Q: What does r2SCAN+rVV10 give for La₈S₁₁ (space group Cmcm, orthorhombic)?
A: The volume is 26.8 Å³/atom.

Q: What does DFT-r2SCAN give for YVPt₂Sn₂ (space group Pmn2₁, orthorhombic)?
A: The volume is 21.3 Å³/atom.